First-principles data

Calculations on the reaction Ti(N(CH3)2)4* → Ti(CH3NCH2)(N(CH3)2)3* + H* on Al-terminated γ-TiAl(110) with r2SCAN+rVV10//rev-vdW-DF2 (remark: this method puts whole depositions too far uphill; the slab's lower magnetic state isn't used) yield a reaction energy with each species adsorbed separately of -0.46 eV. With PBEsol ΔSCF on r2SCAN+rVV10 geometries, we obtain for a Cl atom (bonded to Si of the surface) of reacted ClF3 (split into Cl (on Si) and 3 × F (on Si)) on Si(100)-(2×1), with one Cl on each dimer atom (coverage 0.85 per nm²) (remark: other products may be lower) a binding energy Eb of the chlorine 2p3/2 level with respect to the vacuum level of the surface without adsorbates (calibrated to one measured line) of 204.17 eV. With RPBE//rev-vdW-DF2, we obtain for the reaction Ru(C6H6)(tmm)* → Ru(CH2C(CH)CH2)(C6H6)* + H* on Ru(0001) precovered with 12.6 O per nm² (1.59 nm² cell, tmm: trimethylenemethane) (remark: the barrier may be too low, as DFT didn't follow the whole path; any barrier to entering the layer is left out; the top lies below the separated reactants or products) a transition-state energy relative to the gas-phase reactant of 2.20 eV. With DD-r2SCAN, we obtain for a nitrogen–silicon divacancy in β-Si3N4 in P6_3/m, no. 176 (3-coordinate N site, mean N–Si bond length 1.73 Å, spin-only moments 1 μB (charge -2) and 0 μB (charge -3)) (remark: one charge is never the lowest (negative U); such values missed their lab check) an E(q = -2, Req of q = -3) − E(q = -2, Req of q = -2) of 0.86 eV, an electron–phonon coupling strength (Huang–Rhys factor) in charge state -2, from the geometry of charge state -3 of 13, a ħΩ (charge -2, -2/-3 configuration coordinate) of 58 meV, an E(q = -3, Req of q = -2) − E(q = -3, Req of q = -3) of 0.98 eV, an electron–phonon coupling strength (Huang–Rhys factor) in charge state -3, from the geometry of charge state -2 of 14 and a ħΩ (charge -3, -2/-3 configuration coordinate) of 62 meV. With ωB97M-V without VV10//ωB97X-D3(BJ), we obtain for gaseous CHFClI (name: chlorofluoroiodomethane) a μ of 1.15 D. Calculations on an In atom (neighbours O at 2.15, 2.17, 2.30, 2.32 and 2.45 Å; nearest metal Zn at 3.15 Å; 2.11 Å from the defect) with the most spin in its sphere at an O vacancy (charge +1; the missing O was bonded to 2 In, 1 Ga and 1 Zn; nearest metals In at 2.1 Å, Zn at 2.3 Å, In at 2.6 Å, In at 3.2 Å and Ga at 3.2 Å) in a-In–Ga–Zn–O with cation ratio In:Ga:Zn = 5:1:3 with HSE06 on r2SCAN geometries (remark: not checked against measurements; a learned potential made the glass; it may ionize in a larger cell; this method's Ga and In couplings were 30 to 70% too small in two measured radicals; the isotropic part lacks core polarization; this form is never the stable one in HSE06) yield an a_iso(¹¹⁵In) of 4430 MHz, a principal value of A(¹¹⁵In) with the smallest magnitude of 4350 MHz, an intermediate-magnitude principal value of the ¹¹⁵In hyperfine tensor of 4354 MHz and a principal value of A(¹¹⁵In) with the largest magnitude of 4584 MHz. Calculations on the gas-phase reaction MoCl4(thf)2 + SiH4 → MoHCl3(thf)2 + SiH3Cl (thf: tetrahydrofuran) with ωB97M(2)//PBE0-D3(BJ) (remark: not checked against measurements) yield a reaction enthalpy ΔHr at T = 298 K of 45.3 kJ/mol. With PBEsol ΔSCF on r2SCAN+rVV10 geometries, we obtain for an O atom (in C2H7HfNO; bonded to H and Hf) of the adsorbed product of the step (O)2Hf(NMe2)2* + H2O → (O)2Hf(NMe2)(OH)* + HNMe2 (earlier: Hf(NMe2)4 binds at O-H and loses NMe2 as HNMe2, then the grafted group loses NMe2 as HNMe2 to another O-H) on hydroxylated m-HfO2(-111) with terminal and bridging OH coverages of 2.3 and 2.3 nm⁻² (areal coverage of 0.76 per square nanometer) (remark: not checked against measurements; the product may have lower forms) an oxygen 1s core-electron binding energy shift (ΔCEBE) from O bonded to 2 H in gaseous H2O of -3.25 eV.